Relaxed structures from a DFT study of these cases:
- bis(2,4-dimethylpentadienyl)ruthenium adsorbed on amorphous TiO2 with 4.1 OH per nm²
- the reaction O-H* + Ru(dmpd)2 → O-Ru(dmpd)* + Hdmpd (Ru(dmpd)2 = bis(2,4-dimethylpentadienyl)ruthenium) on amorphous TiO2 with 4.1 OH per nm²

They can include metastable forms and reference structures, such as a clean host or a free molecule. Learned potentials proposed many of the starting structures, and made any amorphous part.

A slab (C7H16O75RuTi36), relaxed in r2SCAN+rVV10 with the first 47 atoms held:
135
Lattice="13 0 0 -6.5 11.2583 0 0 0 35" pbc="T T F"
O 7.145 3.862 6
O -3.152 5.491 6.403
O 4.19 3.112 6.476
O 3.922 0.177 6.751
Ti 8.773 4.061 6.781
O -2.293 8.465 6.923
O 9.6 2.466 7.042
Ti 5.65 3.967 7.07
Ti -2.344 6.75 7.476
Ti 3.905 1.723 7.724
O 5.365 5.664 7.66
Ti -2.189 10.043 7.885
O -0.652 6.258 7.987
Ti 9.406 1.253 8.396
O 8.118 4.448 8.43
O 4.618 8.38 8.356
O 4.009 11.092 8.418
O 5.609 2.754 8.466
O 7.615 0.843 8.588
O 2.293 1.978 8.579
O -0.467 9.516 8.633
O -3.709 9.711 8.83
Ti 5.281 6.845 9.042
O 4.681 0.531 9.054
O -3.212 6.684 9.059
O 7.301 7.459 9.077
O 1.489 4.777 9.332
O 6.505 10.214 9.358
Ti 4.756 9.804 9.48
Ti 6.247 1.338 9.596
Ti 8.244 5.801 9.605
Ti 0.102 5.889 9.558
Ti -5.104 9.102 9.731
O 9.808 2.031 9.946
O 3.756 6.204 9.909
Ti 1.299 1.832 10.098
Ti 0.307 9.35 10.187
O 2.165 9.78 10.227
O -0.526 1.768 10.281
O 6.402 5.481 10.282
O 0.693 7.411 10.531
Ti 2.87 4.807 10.566
O -1.097 5.112 10.661
O 4.293 3.589 10.766
O 5.373 8.192 10.752
O -0.17 11.157 10.923
O 1.778 0.325 10.963
O 6.779 2.569 11.076
Ti 10.988 1.423 11.196
O 8.904 5.035 11.153
O -1.394 8.978 11.249
O 1.808 3.08 11.343
O 4.391 10.725 11.274
Ti 5.805 4.258 11.444
O -4.39 8.761 11.433
Ti -2.452 4.953 11.836
Ti 2.667 10.11 11.956
O 1.964 5.515 12.096
O 8.775 0.71 12.155
O 10.699 3.057 12.152
Ti 1.5 7.292 12.307
Ti -2.821 8.587 12.325
O 4.685 5.592 12.368
Ti 5.07 7.508 12.361
O 3.124 8.131 12.367
O 0.932 9.348 12.422
O -2.458 6.763 12.53
Ti -0.755 10.414 12.631
Ti 2.147 0.095 12.73
Ti 7.455 1.815 12.669
O -2.703 10.632 12.7
O 6.794 6.994 12.992
O 11.925 1.191 13.086
Ti 1.874 3.397 13.213
O 6.322 3.897 13.322
O 6.264 0.725 13.482
O 5.455 8.993 13.456
O 2.16 1.654 13.595
O -5.583 10.346 13.626
O -2.207 4.759 13.8
O 0.495 6.866 13.85
Ti -1.45 3.005 13.877
O -1.211 9.125 13.898
Ti 5.417 10.811 13.917
O 0.263 3.684 13.952
H 0.279 5.926 13.967
Ti 7.322 8.373 14.004
O 3.491 10.509 14.028
O 8.367 2.583 14.121
O -3.785 8.18 14.063
O 3.246 4.043 14.226
Ti 4.773 4.963 14.195
Ti -2.96 6.434 14.417
O 4.387 6.701 14.675
O 8.497 5.607 14.947
H 7.078 0.359 15.037
Ti 7.468 4.139 15.029
Ti -0.372 8.337 15.327
O 1.424 8.886 15.342
O 10.782 2.414 15.373
O 7.859 0.34 15.62
O -1.684 6.845 15.622
Ti 2.714 10.056 15.642
O 5.872 4.652 15.687
O 6.736 8.147 15.699
O 5.79 11.123 15.666
Ti 9.057 1.87 15.794
H 6.301 10.439 16.125
Ti 5.028 7.58 16.151
O 8.179 3.219 16.524
O 3.979 8.996 16.463
O -0.923 9.181 16.737
O 9.838 0.37 16.833
H 10.81 0.356 16.848
H -2.379 4.302 17.223
H 8.861 5.875 17.352
H 5.389 5.652 17.496
O 5.037 6.545 17.626
Ru -1.927 7.626 17.551
C -3.639 6.468 18.113
C -2.043 4.505 18.241
H -0.96 4.378 18.279
C -2.473 5.882 18.667
H 8.683 7.08 18.69
H 10.497 3.751 18.887
H -2.399 9.941 18.975
C -2.611 8.884 19.108
C -1.528 6.67 19.397
H -3.638 8.663 19.365
H -0.097 9.685 19.435
H -0.584 6.177 19.615
C -1.522 8.097 19.566
H 0.634 8.104 19.756
C -0.225 8.742 19.967
H -0.234 8.96 21.039
